DFT results

## Ti4Nb3 (space group I4/mmm), (110) surface, 9.2 Å film
MACE-MPA-0 (machine-learned potential) results
surface energy per unit area: 1.8 J/m²

## Cr₄AlGeC₂ (11-20) (space group P-6m2), 5.7-Å-thick slab
PBEsol results
surface energy per unit area: 2.7 J/m²

## π-phase Mg₃FeAl₉Si₅, Cd on the Al site (3-fold site), 1/18 substitution
PBEsol results
density of electronic states g(E) within roughly 0.4 eV on either side of the Fermi level: 0.245 states/eV per atom

## SrCdAsI (space group R-3m)
r2SCAN+D3(BJ) results
mean atomic volume: 32 Å³/atom

## SrMg₂PtIn (space group I4mm)
HSE06 results
density of electronic states g(E) within roughly 0.4 eV on either side of the Fermi level: 0.456 states/eV per atom

## α-CuAlBr₄ (101) (space group P-42c), 5.0-Å-thick slab
PBEsol+D3(BJ) results
VBM depth below vacuum: 6.1 eV

## Hf₄AuGaN₂ (space group P-6m2)
r2SCAN results
density of electronic states g(E) within roughly 0.2 eV on either side of the Fermi level: 0.309 states/eV per atom

## chalcopyrite CuGaSe₂ (110), 5.9-Å-thick slab
PBEsol+D3 results
surface energy per unit area: 0.7 J/m²

## Na₄InBr₅ (110) (space group I4/m), 13.5-Å-thick slab
r2SCAN results
VBM depth below vacuum: 4.5 eV

## Sc2MnNiO6 (space group P21/c), (010) surface, 10.7 Å film
PBEsol results
remark: not the ground state
CBM depth below vacuum: 4.9 eV

## MgScNi (space group P4/mmm)
r2SCAN results
mean atomic volume: 18 Å³/atom

## MoSiC2 (space group P1), neutral Si vacancy (site 1 of 3), 24-atom cell
PBEsol results
remark: doubtful: it relaxed to a cell whose proportions differ from the given one's by over 8%
density of electronic states g(E) within roughly 0.4 eV on either side of the Fermi level: 0.443 states/eV per atom

## SiGe (space group P6₃mc), vanadium on the Si site (site 1 of 3), 1/18 substitution
PBEsol results
remark: doubtful: the moment doesn't fit the electron count, so bands are partly filled on this k-mesh
net spin magnetisation per cell: 1.454 μ_B
highest spin magnetic moment among all atomic sites: 1.460 μ_B

## Mg₂Y₃Al (space group P-3m1), Cd on the Mg site, 1/12 substitution
r2SCAN+D3(BJ)-ATM results
density of electronic states g(E) within roughly 0.4 eV on either side of the Fermi level: 0.776 states/eV per atom

## FeRu₃P₄ (space group C2)
r2SCAN results
remark: doubtful: the cell and its end members may not have kept one structure
RuP–FeP mixing energy (Immm endmembers as reference): 22.55 meV atom⁻¹

## Ca₃WN₃ (space group P6₃/m), O on the N site, 1/12 substitution
r2SCAN results
density of electronic states g(E) within roughly 0.4 eV on either side of the Fermi level: 0.464 states/eV per atom

## 3R-CuInO₂, W on the Cu site, 1/7 substitution
PBEsol results
remark: doubtful: the moment doesn't fit the electron count, so bands are partly filled on this k-mesh
net spin magnetisation per cell: 1.196 μ_B
highest spin magnetic moment among all atomic sites: 0.330 μ_B

## Fe₁₃Si₃ (space group Pm-3m), Mn on the Fe site (site 3 of 4), 1/26 substitution
PBEsol results
density of electronic states g(E) within roughly 0.4 eV on either side of the Fermi level: 0.980 states/eV per atom
spin polarization near the Fermi level: 27.09 %
net spin magnetisation per cell: 42.57 μ_B
highest spin magnetic moment among all atomic sites: 2.445 μ_B

## Zr₃Ti₄NiSi₈ (space group Pm), neutral vacancy on the Si sublattice (site 4 of 8), 32 atoms/cell
r2SCAN results
density of electronic states g(E) within roughly 0.4 eV on either side of the Fermi level: 0.561 states/eV per atom

## Te4O9 (space group R-3), Zr substituting for Te (6-fold site), 1 in 8
LDA results
remark: doubtful: the moment doesn't fit the electron count, so bands are partly filled on this k-mesh
calculated largest gap near E_F: 2.280 eV
calculated gap between the highest occupied and lowest unoccupied levels: 0.000 eV

## LaPdGa₂Al₄ (space group P4/mmm), Au on the Pd site, 1/4 substitution
PBEsol results
density of electronic states g(E) within roughly 0.4 eV on either side of the Fermi level: 0.230 states/eV per atom

## Cu₆MoO₈ (space group Pm-3)
HISS results
highest spin magnetic moment among all atomic sites: 1.448 μ_B

## MgYPd4Sn2 (space group R-3m), (11-20) surface, 11.5 Å film
r2SCAN results
average nearest-neighbor distance ⟨d_NN⟩: 2.738 Å
film thickness measured between the outermost atomic centers: 9.713 Å
minimum atomic pair distance r_min: 2.523 Å

## TaPt₁₂Al₃ (space group P4/mmm), neutral B at an interstitial site, 32-atom supercell, referenced to the pure elements
PET-OMAD-S (machine-learned potential) results
E_f: 1.5 eV

## Chevrel-phase Mo₃Se₄, N on the Se site (3-fold site), 1/16 substitution
LDA results
remark: doubtful: it includes the strain energy of another functional's geometry
ΔE_sub: 1.0 eV

## hexagonal Ga₂S₃, Ge on the S site (site 3 of 3), 1/18 substitution
HSE06 results
calculated largest gap near E_F: 1.855 eV
calculated gap between the highest occupied and lowest unoccupied levels: 1.855 eV
observed: undoped Ga2S3 (Cc): band gap 3.2 eV

## Sb5Se8 (space group F-43m), (001) surface, 5.8 Å film
r2SCAN results
average nearest-neighbor distance ⟨d_NN⟩: 2.594 Å
film thickness measured between the outermost atomic centers: 2.943 Å
minimum atomic pair distance r_min: 2.561 Å

## Cd₇ZnS₂Se₆ (space group Pm), Ga on the Cd site (site 4 of 7), 1/14 substitution
LDA results
calculated gap between the highest occupied and lowest unoccupied levels: 0.000 eV

## NaAgGa₂Se₄ (space group I-4)
WC results
orientationally averaged effective hole mass (harmonic average): 0.304 mₑ

## SnGe₆ (space group R-3m), neutral H at an interstitial site, 42 atoms/cell
HSE06 results
density of electronic states g(E) within roughly 0.4 eV on either side of the Fermi level: 0.081 states/eV per atom

## Ba₂LaNbO₆ (space group C2/m), Sb on the Nb site, 1/4 substitution
DD-r2SCANH results
calculated largest gap near E_F: 5.528 eV
calculated gap between the highest occupied and lowest unoccupied levels: 5.528 eV

## Ag3Al4 (space group R-3m), (11-20) surface, 5.9 Å film
TASK results
remark: doubtful: the cells may differ in a second way, such as a distortion that only some of them made, so their differences needn't come from the stated change
WF: 4.1 eV